compound	symmetry	theory	C44 [GPa]	Voigt-Reuss-Hill Poisson ratio ν_VRH	longitudinal sound velocity vl (polycrystalline) [km s⁻¹]	transverse wave speed cT in a polycrystalline solid [km s⁻¹]	θD from elastic constants [K]
Al1 Mn2 V3	P4/mmm, no. 123	PET-OMat-S (machine-learned potential)	87.44	0.309	6.659	3.502	500.0